| compound | space group | system | theory | remark | ZPL energy for hole capture by the +1 charge state [eV] | relaxation energy for hole capture in charge state +1 [eV] | average phonon energy ⟨ħω⟩ for hole trapping at a defect of charge +1 [meV] | HR factor S, lower limit (h⁺ capture, charge state +1) | crossing-point barrier for nonradiative multiphonon hole capture by the center in charge state +1 [eV] | luminescence peak if a centre of charge +1 captures a hole radiatively [eV] |
|---|---|---|---|---|---|---|---|---|---|---|
| cubic strontium titanium oxide | Pm-3m | Pd at an interstitial site (Pd_i) | HSE06 hybrid DFT | a lower state may be missing; this method missed its lab check on levels | 2.76 | 1.33 | 63 | 21.1 | 0.38 | 1.43 |